Simulation summary

r²SCAN predicts that Mg at the Σ19 (331) symmetric tilt boundary about the [1-10] axis in fcc Cu (substituting for Cu on the boundary plane, one solute atom per 1.11 nm²) (remark: this method missed its lab check) has a segregation energy from a substitutional site in bulk Cu (negative if bound) of -0.34 eV.